At the RPBE//r2SCAN+rVV10 level, the reaction N(g) → N(surface) on rhodium (111) surface, bare before adsorption, with 5.4 × 10¹⁴ N atoms/cm² adsorbed (0.75 nm^2 surface supercell) (remark: r2SCAN+rVV10 missed its lab check; r2SCAN+rVV10's magnetism here may be an artefact) shows an average ΔE of reaction over the coverage range from zero to the present coverage of -4.96 eV.

According to RPBE//r2SCAN+rVV10, the reaction 1/2 Cl2(g) → Cl(surface) on initially bare Au(111), after adsorbing 6.9 Cl per nm² (0.87 nm² cell) (remark: r2SCAN+rVV10 missed its lab check; a rebuilt layer, which a real surface needn't reach) has an average ΔE of reaction over the coverage range from zero to the present coverage of -0.54 eV and an average reaction energy from 4.6 per nm² to this coverage of -0.58 eV.

According to rev-vdW-DF2//r2SCAN+rVV10, the reaction S(g) → S(surface) on initially bare NiSi(010), in the setting Pnma, whose b is the shortest axis, after adsorbing 3.5 S per nm² (1.13 nm² cell) (remark: not checked against measurements; a rebuilt layer, which a real surface needn't reach; the starting surface has a lower form) has an average ΔE of reaction over the coverage range from zero to the present coverage of -5.10 eV.

At the RPBE//r2SCAN+rVV10 level, the reaction HCl(g) → HCl(surface, split or whole) on GaN (0001) face bearing H<sub>2</sub>O on one in four first-layer Ga atoms and OH on all the others, once it has adsorbed 3.8 HCl/nm² (1.05 nm^2 surface supercell) (remark: not checked against measurements; a rebuilt layer, which a real surface needn't reach; the polar slab has an unscreened field; the starting surface has a lower form) shows an average ΔE of reaction over the coverage range from zero to the present coverage of -1.17 eV and an average reaction energy from 1.9 per nm² to this coverage of -0.76 eV.

At the r2SCAN+rVV10 level, the reaction H2S(g) → S(surface) + H2(g) on Ge(100)-p(2×2) + 9.4 S/nm², adsorbed on the bare buckled-dimer surface (1.28 nm^2 surface supercell) (remark: this method missed its lab check on metals; a rebuilt layer, which a real surface needn't reach) shows an average ΔE of reaction over the coverage range from zero to the present coverage of -0.88 eV.

According to RPBE//r2SCAN+rVV10, the reaction S(g) → S(surface) on C54-type TiSi<sub>2</sub>(001), clean and reconstructed, after S adsorption at 3.8 nm⁻² (1.57 nm^2 surface supercell) (remark: not checked against measurements; a rebuilt layer, which a real surface needn't reach) has an average ΔE of reaction over the coverage range from zero to the present coverage of -4.61 eV.

At the rev-vdW-DF2//r2SCAN+rVV10 level, the reaction HCl(g) → HCl(surface, split or whole) on rearranged form of hydroxylated hexagonal La2O3(0001), with OH, after adsorbing 6.7 HCl per nm² (1.20 nm² cell) (remark: not checked against measurements; a rebuilt layer, which a real surface needn't reach) shows an average reaction energy from 5.0 per nm² to this coverage of -1.52 eV.

According to rev-vdW-DF2//r2SCAN+rVV10, the reaction I(g) → I(surface) on Si(100)-p(2×2) + 5.1 I/nm², adsorbed on the bare buckled-dimer surface (1.18 nm^2 surface supercell) (remark: r2SCAN+rVV10 missed its lab check on metals) has an average ΔE of reaction over the coverage range from zero to the present coverage of -2.93 eV.

At the r2SCAN+rVV10 level, the reaction HCl(g) → HCl(surface, split or whole) on initially bare tetragonal SrTiO3(001), SrO-ended, after adsorbing 14.9 HCl per nm² (1.21 nm² cell) (remark: not checked against measurements; a lower structure may exist; a rebuilt layer, which a real surface needn't reach) shows an average ΔE of reaction over the coverage range from zero to the present coverage of -1.51 eV and an average reaction energy from 9.9 per nm² to this coverage of -1.00 eV.

According to HSE06//r2SCAN+rVV10, the reaction NH2(surface) + 1/2 Br2(g) → Br(surface) + 1/2 N2(g) + H2(g) on partially Br-exchanged AlN(10-10) (2.2 NH<sub>2</sub> per nm² replaced by Br), originally with one NH<sub>2</sub> on each top Al and one H on each top N (0.93 nm^2 surface supercell) (remark: not checked against measurements) has an average ΔE of reaction over the coverage range from zero to the present coverage of -0.36 eV.

At the HSE06//r2SCAN+rVV10 level, the reaction O(surface) + Br2(g) → 2 Br(surface) + 1/2 O2(g) on initially clean monoclinic WO<sub>3</sub>(001) with 0.9 O per nm² each replaced by 2 Br (1.08 nm^2 surface supercell) (remark: not checked against measurements) shows an average ΔE of reaction over the coverage range from zero to the present coverage of 1.57 eV.

According to HSE06//r2SCAN+rVV10, the reaction O(surface) + F2(g) → 2 F(surface) + 1/2 O2(g) on fluorinated anatase TiO<sub>2</sub>(101) with 5.2 terminal and 5.2 bridging F per nm², after replacement of 2.6 O per nm² by 2 F each (1.16 nm^2 surface supercell) (remark: not checked against measurements; a rebuilt layer, which a real surface needn't reach) has an average ΔE of reaction over the coverage range from zero to the present coverage of -3.83 eV.

At the HSE06//r2SCAN+rVV10 level, the reaction HF(g) → F(surface) + 1/2 H2(g) on 4H polytype SiC(11-20), adsorbed F coverage 22.4 nm⁻² on the initially clean surface (1.07 nm^2 surface supercell) (remark: r2SCAN+rVV10 missed its lab check on metals; a rebuilt layer, which a real surface needn't reach) shows an average ΔE of reaction over the coverage range from zero to the present coverage of -1.14 eV.

According to r2SCAN+rVV10, the reaction OH(surface) + 1/2 Br2(g) → Br(surface) + 1/2 O2(g) + 1/2 H2(g) on hydroxylated α-Al<sub>2</sub>O<sub>3</sub>(0001) with 15.3 × 10¹⁴ bridging OH cm⁻², after replacing 10.2 × 10¹⁴ OH cm⁻² by Br (1.37 nm^2 surface supercell) (remark: not checked against measurements; a rebuilt layer, which a real surface needn't reach) has an average ΔE of reaction over the coverage range from zero to the present coverage of 2.45 eV.

At the rev-vdW-DF2//r2SCAN+rVV10 level, the reaction HF(g) → HF(surface, split or whole) on reconstructed clean β-Si<sub>3</sub>N<sub>4</sub>(0001) surface after adsorption of 0.7 HF molecules per nm² (1.50 nm^2 surface supercell) (remark: not checked against measurements; its edge-sharing tetrahedra may be unusually reactive) shows an average ΔE of reaction over the coverage range from zero to the present coverage of -3.98 eV.

According to rev-vdW-DF2//r2SCAN+rVV10, the reaction HF(g) → F(surface) + 1/2 H2(g) on Ir(111) surface with a quarter monolayer of fcc-hollow O ((2×2) ordered) after taking up 7.9 F per nm² (1.02 nm^2 surface supercell) (remark: r2SCAN+rVV10 missed its lab check; a rebuilt layer, which a real surface needn't reach) has an average ΔE of reaction over the coverage range from zero to the present coverage of 0.47 eV.